Task: estimate the transition-state theory on r²SCAN+rVV10 result for the reaction O-[C4H12NSi]* + Ru(EtCp)2 → O-Ru(EtCp)* + [C4H12NSi]EtCp (Ru(EtCp)2 = bis(ethylcyclopentadienyl)ruthenium) at a full inhibitor layer of bis(dimethylamino)dimethylsilane (bound by SiMe2(NMe2)2 + H* → SiC4H12N* + C2H7N; 0.7 per nm²) on SiOCH model surface of methylated a-SiO2 (2.8 Si-CH3/nm², 1.4 OH/nm²) (1.45 nm² supercell, gas pressure 10 Pa) (remark: not checked against measurements; a higher saddle may lie on the way; from a constrained structure, not a true saddle; one patch of a glass that a learned potential made; the slab may have a lower form; with estimated vibrations).
Answer: log10 of net reaction events per site per second at 150 °C, disregarding competing reactions -39.3, log10 of net reaction events per site per second at 250 °C, disregarding competing reactions -31.6 and log10 of net reaction events per site per second at 350 °C, disregarding competing reactions -26.7